Simulation summary

Within HSE, the phenacite-type Ge3N4(0001) surface (d_slab = 4.7 Å) is found to have an electron affinity of 5.51 eV.
The (001) surface of ferruccite (NaBF4) (space group Cmcm) (6.9 Å film) was studied in GGA-PBEsol, where its electron affinity equals 1.40 eV.
Within PBE+D3, the ordered GaP0.8As0.2(11-20) surface (space group R3m, No. 160) (d_slab = 3.9 Å) is found to have an electron affinity of 3.59 eV.
the ordered CdS0.5Se0.25Te0.25(010) surface (space group Cm, No. 8) (d_slab = 6.4 Å) was studied in r²SCAN, where its electron affinity equals 3.82 eV.